| crystal | space group | system | functional | remark | result |
|---|---|---|---|---|---|
| α-O2Pt | P-3m1 | two-dimensional structure, 2-layer | GLLB-SC | - | harmonic average of the effective mass of holes over crystal directions 2.054 m₀ |
| monoclinic Bi2SbScTe6 | Cm | - | WC | doubtful: differences from other cells or methods may come from unequal k-meshes, smearings or other settings | harmonic average of the effective mass of holes over crystal directions 0.502 m₀ |
| tetragonal ILiO4 | I4_1/a | two-dimensional structure, 2-layer | r2SCAN+D4 | - | harmonic average of the effective mass of holes over crystal directions 2.237 m₀ |
| monoclinic Cd3Pb9S2Se4Te6 | C2/m | - | GGA-PBEsol | - | harmonic average of the effective mass of holes over crystal directions 0.221 m₀; mixing enthalpy with respect to R-3m Pb3CdSe2Te2 and R-3m Pb3CdS2Te2 1.767 meV/atom |
| monoclinic AlAs3In5P3 | Pm | - | GGA-PBEsol | - | harmonic average of the effective mass of holes over crystal directions 0.083 m₀; mixing enthalpy with respect to Pm In2PAs and Pm Al2PAs 8.022 meV/atom |
| trigonal SSeW | P-3m1 | two-dimensional structure, 2-layer | rev-vdW-DF2 | - | harmonic average of the effective mass of holes over crystal directions 0.835 m₀ |
| delta-GaSe | P63mc | sheet, 1 layer | r2SCAN+D3(BJ) | - | harmonic average of the effective mass of holes over crystal directions 3.044 m₀ |
| monoclinic lithium indium cobalt oxide (Li3InCo2O6) | C2/m | - | revPBE | doubtful | harmonic average of the effective mass of holes over crystal directions 4.243 m₀ |
| monoclinic Al2As3Ga4P2Sb | Cm | - | LDA | - | harmonic average of the effective mass of holes over crystal directions 0.168 m₀ |
| In3Ga2Al3P8 | Cm | - | GGA-PBEsol | - | harmonic average of the effective mass of holes over crystal directions 0.246 m₀ |
| Sr3SnHf2O9 | Cmmm | - | r²SCAN | doubtful | harmonic average of the effective mass of holes over crystal directions 1.187 m₀ |
| monoclinic GeHfO6Si | P2 | - | GGA-PBEsol | doubtful | harmonic average of the effective mass of holes over crystal directions 2.574 m₀ |
| cubic magnesium cadmium sulfide (Mg3CdS4) | Pm-3m | - | GGA-PBE | doubtful | harmonic average of the effective mass of holes over crystal directions 0.376 m₀ |
| rhombohedral gallium aluminum oxide (GaAlO3) | R32 | - | GGA-PBE | - | harmonic average of the effective mass of holes over crystal directions 1.570 m₀ |
| monoclinic Ge2SSe | P2_1/m | two-dimensional structure, 4-layer | rev-vdW-DF2 | doubtful | harmonic average of the effective mass of holes over crystal directions 0.528 m₀ |
| WTeS | Cm | - | GLLB-SC | - | harmonic average of the effective mass of holes over crystal directions 1.115 m₀ |
| cubic AgCl6CsInK | F-43m | - | GGA-PBEsol | doubtful | harmonic average of the effective mass of holes over crystal directions 0.594 m₀ |
| Cd2MnS3 | Imm2 | - | GGA-PBE | - | harmonic average of the effective mass of holes over crystal directions 0.274 m₀; highest spin moment of any atom 4.649 Bohr magnetons |
| monoclinic Cd2GeLi4S8Sn | Pm | - | r²SCAN | - | harmonic average of the effective mass of holes over crystal directions 0.816 m₀ |
| monoclinic gallium aluminum oxide (Ga3AlO6) | Cm | - | r²SCAN | - | harmonic average of the effective mass of holes over crystal directions 3.408 m₀ |
| HfZrSn2O8 | P-1 | - | GGA-PBE | - | harmonic average of the effective mass of holes over crystal directions 1.847 m₀; mixing enthalpy with respect to C2/m HfZr3O8 and C2/m HfSn3O8 21.43 meV/atom |
| monoclinic AsPS6Zr | Pm | - | GGA-PBE | doubtful | harmonic average of the effective mass of holes over crystal directions 0.974 m₀ |
| hexagonal SeTeW | P6_3mc | - | r2SCAN+D3(BJ) | - | harmonic average of the effective mass of holes over crystal directions 0.931 m₀ |
| orthorhombic P2Si | Pbam | two-dimensional structure, thickness 1 layer | LDA | - | harmonic average of the effective mass of holes over crystal directions 1.817 m₀ |